Computed values

| Crystal | Space group | System | Method | Remark | Result |
|---|---|---|---|---|---|
| Cu | Fm-3m | freestanding 0.25-nm-thick (110)-oriented thin film, 2-layer slab | r2SCAN meta-GGA | - | relaxed interlayer distance between layers 1 and 2 from the top 0.838 angstrom |
| In-Ga-O in the amorphous phase (In:Ga at. ratio 1:2) | - | Ga atom (neighbours O at 1.81, 1.85 and 1.89 Å; nearest metal Ga at 2.86 Å; 1.91 Å from the defect) with the most spin in its sphere at an O vacancy (charge +1; the missing O was bonded to 2 In and 1 Ga; nearest metals Ga at 1.9 Å, In at 2.1 Å, In at 2.7 Å, Ga at 3.5 Å and Ga at 3.5 Å) | LAK on r2SCAN geometries | not checked against measurements; a learned potential made the glass; the isotropic part lacks core polarization; this form is never the stable one in HSE06 | ⁶⁹Ga isotropic HFC constant 1263 MHz; principal value of A(⁶⁹Ga) with the smallest magnitude 1200 MHz; intermediate-magnitude principal value of the ⁶⁹Ga hyperfine tensor 1201 MHz; ⁶⁹Ga hyperfine principal value (largest in magnitude) 1388 MHz |
| gas-phase dissociative ionization e⁻ + HfCl4(NHMe2) → HfCl3(NHMe2)⁺ + Cl + 2 e⁻ | - | - | B2GP-PLYP-D3(BJ)//ωB97X-D3(BJ) | not checked against measurements | thermodynamic energy threshold E_thr at 0 K 10.66 eV |
| monoclinic (P21/c) ZrO2 with Ba on 3.12% of the cation sites and compensating vacancies on 1.56% of the O sites | - | clamped to the polar phase's (001) plane at +2% biaxial strain, in its own lowest orientation, one quasi-random Zr31BaO63 cell | r2SCAN+rVV10 | - | unit-cell volume per cation site 35.51 Å3; average in-plane normal stress, (σ_1 + σ_2)/2, tension positive -0.5 GPa |
| gaseous VBr2⁻ | - | quintet, anion of: vanadium dibromide | r2SCAN-D4//ωB97X-D3(BJ) | - | triplet–quintet electronic energy gap, E(triplet) − E(quintet) 0.60 eV |
| Si (Fd-3m) substitutionally doped with 1.5×10²¹ cm⁻³ In (3.12 at.%) | - | non-SOC calculation, ordered array of neutral impurities, host at its undoped r2SCAN lattice constants | TASK on r2SCAN geometries | not checked against measurements; the mass is rough, as the band is strongly mixed | band velocity at E_F normalised to the undoped value after correction for band folding by the dopant array 0.99 |
| the aqueous cleavage of the Ge-O bond of Ge(OH)3-OGe(OH)3 (a cluster model of GeO2) by HBr | - | 3 further explicit waters, etchant at 1 mol/L, its parts already together, associative path | ωB97M-V/C-PCM//B3LYP-D4 | this method missed its lab check; in ωB97M-V/SMD it lies below a neighboring minimum, so is no barrier from that side | Gibbs free energy of the second transition state (H transfer) relative to the separated reactants at 25 °C 12.1 kJ mol⁻¹ |
| gas-phase dissociative ionization e⁻ + Mo(iPrCp)H → Mo(iPrCp)⁺ (rearranged) + H + 2 e⁻ | - | - | B2GP-PLYP-D3(BJ)//ωB97X-D3(BJ) | not checked against measurements; a ground state's spin is unsure | thermodynamic energy threshold E_thr at 0 K 8.56 eV |
| Si–Ge bond cleavage in SiHF2-GeH3 (a cluster model of SiGe) by OH⁻ in aqueous solution | - | microsolvated by 3 extra waters, 1 mol/L etchant, associative route | ωB97M-V/SMD//B3LYP-D4 | this method missed its lab check | ΔG_RC relative to isolated reactants (T = 25 °C) 34.2 kJ mol⁻¹; Gibbs free energy at 25 °C of adduct intermediate Int1 referenced to the infinitely separated reactants -58.0 kJ mol⁻¹; G_rel(TS2) at 25 °C (Si–Ge bond rupture, isolated reactants = 0) -29.7 kJ mol⁻¹; ΔG(IM2) relative to isolated reactants (bond cleaved, new group on central atom, T = 25 °C) -49.3 kJ mol⁻¹; free energy of the H-transfer transition state TS3 relative to the isolated reactants at 25 °C -47.3 kJ mol⁻¹; ΔG(separated reactants → product complex) at 25 °C -159.3 kJ mol⁻¹ |
| borophosphosilicate glass with three B and two P to 14 Si (modelled as Si28B6P4O75) | - | one N2 molecule, at one cell's bottleneck, in a ring of 5 Si, 2 B and 7 O atoms, centred 1.97 Å from the nearest atom of the undisturbed glass, closest contact N to B 2.59 Å, at the transition state | r2SCAN+rVV10 | the glass is a bond-switching model | harmonic vibrational frequency of the guest's highest mode with the glass atoms frozen 2480 cm-1; 2nd highest harmonic frequency of the guest (host atoms fixed) 280 cm-1; 3rd highest harmonic normal-mode frequency of the gas species with the glass network fixed 210 cm-1; 4th highest harmonic normal-mode frequency of the gas species with the glass network fixed 180 cm-1; 5th highest harmonic normal-mode frequency of the gas species with the glass network fixed 140 cm-1 |
| gaseous GeF4(py) | - | name: tetrafluoro(pyridine)germanium | ωB97M-V//ωB97X-D3(BJ) | - | C 2p component of the MO emptied upon vertical ionization 97 %; hole-orbital RMS radius (vertical ionisation) 1.7 angstrom |
| Pd5InSe | P4/mmm | r2SCAN-relaxed structure | LAK | - | Sharvin conductance per unit area through the (001) plane 0.307 ×10¹⁵ S/m²; Sharvin conductance per unit area through the (100) plane 0.311 ×10¹⁵ S/m²; Sharvin conductance per unit area through the (110) plane 0.356 ×10¹⁵ S/m²; Sharvin conductance per unit area through the (101) plane 0.339 ×10¹⁵ S/m²; Sharvin conductance per unit area through the (111) plane 0.365 ×10¹⁵ S/m² |
| wurtzite-structure AlN containing 16.7 at.% calcium and 16.7 at.% hafnium relative to total cations | - | (0001) film, 0% biaxial strain, one Al32Ca8Hf8N48 SQS | GGA-PBEsol | the same calculation in r2SCAN+rVV10 missed its lab check | ε∞ (E ⊥ c) 5.42; ε_zz^∞ (z ∥ c) 5.64 |
| clean Si(001)-2×1 | - | band of the wag of H bonded to two Si (mixed with the rock of SiH2 bonded to Ge and Si; wag of SiH2 bonded to Si; one mode per cell) at the reacting site after the step Si2H6(g) → Si2H5* + H* (at the two atoms of one dimer (bare Si and bare Ge)), 2.4 nm² cell | GGA-PBEsol | not checked against measurements; the product may have lower forms; rough, from few k-points | IR intensity per cell summed over both in-plane directions 75 km/mol |
| the gas-phase reaction PI → P + I | - | - | ωB97M(2)//PBE0-D3(BJ) | - | bond dissociation enthalpy at 298 K 201.8 kJ mol⁻¹ |
| fluorosilicate glass (SiOF) with 7% F (modelled as Si36F8O68) | - | reaction Si-F + HBr → Si-Br + HF of one molecule with one Si-F bond, at one 1.58 Å bond picked for a low transition state, with the attacked Si bonded to 1 F and 3 O, and the leaving F to 1 Si | transition-state theory on r2SCAN+rVV10 | not checked against measurements; the glass is a bond-switching model; no tunnelling or back reaction | pre-exponential factor including the ZPE term at 900 °C (log10 of the value in s⁻¹) 11.6 |
| electron-impact dissociative attachment of ZrBr3 gas forming ZrBr2 and Br⁻ | - | - | r2SCAN-D4//ωB97X-D3(BJ) | not checked against measurements | thermodynamic energy threshold E_thr at 0 K 1.29 eV |
| amorphous WO3 with 4.1 OH/nm² (model of the native oxide on W) | - | reaction Ru(C6H6)(chd) → C12H13Ru* + H* (by C-H scission; Ru(C6H6)(chd) = (benzene)(1,3-cyclohexadiene)ruthenium), lateral cell area: 1.46 nm² | r2SCAN+rVV10 | this method missed its lab check on barriers; a lower path may exist; one patch of a glass that a learned potential made | transition-state energy relative to the adsorbed state 1.51 eV; ΔE_TS (vs. separated reactants) 0.52 eV |
| alpha-quartz SiO2 | P3221 | C on O's site next to interstitial Li, charge -1, C1 symmetry, local vibrational mode: the only one, in a phonon gap | r2SCAN meta-GGA | - | KE(defect C)/KE(mode) 0.49; mode KE fraction on one Si (1.77 Å from defect C) 0.07; kinetic energy fraction of the mode localized on the larger contributor of the 2 Si neighbors at 1.75 Å from the defect C 0.05; squared amplitude of the normalised mass-weighted eigenvector on a Si atom 1.75 Å from the defect C, smaller of 2 such values 0.02; angle between the c axis and the displacement of the defect C atom 57 deg |
| Ga-Zn-O in the amorphous phase (Ga:Zn at. ratio 2:1) | - | O atom (bonded to 3 Ga; 3.49 Å from the defect) at an O vacancy (charge +2; the missing O was bonded to 2 Ga and 1 Zn; nearest metals Zn at 2.6 Å, Ga at 2.9 Å, Ga at 3.0 Å, Ga at 3.1 Å and Ga at 3.2 Å) | HSE06 on r2SCAN geometries | such values missed their lab check; a learned potential made the glass | ¹⁷O quadrupolar coupling constant C_Q 4.53 MHz |
| transition state of the gas-phase silylation WH2Cp2 + Si2H6 → WH(SiH3)Cp2 + SiH4 | - | on the singlet potential energy surface | ωB97X-D3(BJ) | - | bond-forming Si···H distance 2.31 angstrom; MBO(Si···H) for the bond being formed 0.10 |
| clean TiN(100) | - | MoO2Cl2 adsorbed on a full inhibitor layer of ethanethiol (bound by EtSH → C2H5S* + ½ H2; 5.0 per nm²), less one molecule per cell,, lateral cell area: 1.78 nm² | r2SCAN+rVV10 | its electronic state is in doubt; the inhibitors move aside, over an unknown barrier | shortest distance from the molecule's Mo to an inhibitor's S 2.61 angstrom; minimum interatomic distance between O of the adsorbed molecule and Ti of the substrate surface 1.90 angstrom; h(Mo) of the precursor above the uppermost heavy atom of the unperturbed layer -1.6 angstrom; Q_Bader(adsorbate) -1.20 e |
| hcp Ru(0001) / Ti-terminated C49 TiSi2(010) junction | - | lower crystal first, 12:6 ratio of surface cells, max. strain 1.8%, 14° between close-packed directions of adjacent crystals | LAK + Landauer transport | the same calculation in r2SCAN missed its lab check on sharp joins of pure metals; an idealized interface | specific resistance 7.27 fΩ m²; average reflection probability R for electrons incident from the lower Ru side 94.0 %; average electron reflection probability on incidence from the upper TiSi2 52.6 %; conductance per area from the Landauer formula 0.1009 ×10¹⁵ S/m² |
| rutile-type TiO2 with 3 Te substituted for Ti per 8 formula units | - | one quasi-random cell, stress-free, space group C2, the ideal rutile cell's axes a ≤ b, single domain at 0 K and fixed strain | GGA-PBEsol | the same calculation in r2SCAN+rVV10 missed its lab check; the cell is polar, so this may be a frozen ferroelectric's response; undoped rutile TiO2 comes out much too soft | Tr(ε_static)/3 61.1; static ε_r (E ∥ a) 45.6; static ε_r along b 45.6; static dielectric constant along c 92.2 |